Computed values

At the mBEEF level, PbSn4S5 [R-3m] (+2.4% uniaxial strain along [0001]) shows a calculated band gap of 0.0 eV.
At the hybrid DFT (HSE06) level, BaNb5O8 [P4/m] ((001) biaxial strain, ε = +0.75%) shows a calculated band gap of 0.0 eV.
According to hybrid DFT (HSE06), Ba2TaSnO6 [P4/mmm] has a calculated band gap of 0.0 eV.
At the PBE0@PBE level, ordered Sn0.2Ge0.8Te [Cm] (uniaxial [100] strain of +2%, laterally clamped) shows a calculated band gap of 1.1 eV.